Computed values

formula; symmetry; system; functional; result
ScAlN2; P3m1; neutral N vacancy (next to 3 Al and 1 Sc), 36-atom cell; DFT-LDA; "total spin magnetic moment of the cell 1 μ_B; largest on-site spin moment 0.258 μ_B"
Be₄NiSi; F4̄3m; Zn-on-Be substitution (Zn_Be), substituted fraction x = 1/16; PET-OMat-S (machine-learned potential); substitution energy E_sub 1.08 eV
ordered NiGe₀.₅Si₀.₅; P2₁; (001) face, slab thickness = 14.1 Å; GGA-PBE; "mean NN distance 2.331 Å; distance between the top and bottom atomic planes of the slab 13.43 Å; min. internuclear distance 2.212 Å"
NbWS₄; Pmmn; nanosheet, 1 ML; PBE+D3(BJ); E_vac − EF 5.87 eV